Simulation summary

compound, space group, method, result
MgGa2I8, C2/m, r2SCAN+rVV10, "rms displacement at 298 K (I, a) 0.170 Å; rms displacement at 298 K (I, b) 0.188 Å; rms displacement at 298 K (I, c) 0.161 Å"
Ba4SrS5, Immm, r2SCAN+rVV10, "rms displacement at 298 K (S, a) 0.101 Å; rms displacement at 298 K (S, b) 0.104 Å; rms displacement at 298 K (S, c) 0.102 Å"
Zn2InTaN4, Pmn2_1, r²SCAN, "rms displacement at 298 K (Zn, a) 0.080 Å; rms displacement at 298 K (Zn, b) 0.076 Å; rms displacement at 298 K (Zn, c) 0.080 Å; rms displacement at 298 K (In, a) 0.068 Å; rms displacement at 298 K (In, b) 0.075 Å; rms displacement at 298 K (In, c) 0.076 Å"
Sr5Ge2N6, C2/c, r²SCAN, "rms displacement at 298 K (N, a) 0.107 Å; rms displacement at 298 K (N, b) 0.103 Å; rms displacement at 298 K (N, c) 0.089 Å"
NaSnN, P6_3mc, r2SCAN+rVV10, "rms displacement at 298 K (Na, c) 0.109 Å; rms displacement at 298 K (Na, perpendicular to c) 0.116 Å; rms displacement at 298 K (Sn, c) 0.087 Å; rms displacement at 298 K (Sn, perpendicular to c) 0.074 Å; rms displacement at 298 K (N, c) 0.100 Å; rms displacement at 298 K (N, perpendicular to c) 0.080 Å"
Ag2CuTaTe4, P-42m, r2SCAN+rVV10, "rms displacement at 298 K (Ag, c) 0.158 Å; rms displacement at 298 K (Ag, perpendicular to c) 0.146 Å; rms displacement at 298 K (Cu, c) 0.115 Å; rms displacement at 298 K (Cu, perpendicular to c) 0.144 Å; rms displacement at 298 K (Ta, c) 0.099 Å; rms displacement at 298 K (Ta, perpendicular to c) 0.103 Å"
delta-Al(OH)3, -, r²SCAN, "rms displacement at 298 K (H, a) 0.141 Å; rms displacement at 298 K (H, b) 0.134 Å; rms displacement at 298 K (H, c) 0.132 Å"
HgInAsSe, R3m, r2SCAN+rVV10, "rms displacement at 298 K (Hg, c) 0.158 Å; rms displacement at 298 K (Hg, perpendicular to c) 0.211 Å; rms displacement at 298 K (In, c) 0.136 Å; rms displacement at 298 K (In, perpendicular to c) 0.127 Å; rms displacement at 298 K (As, c) 0.136 Å; rms displacement at 298 K (As, perpendicular to c) 0.116 Å"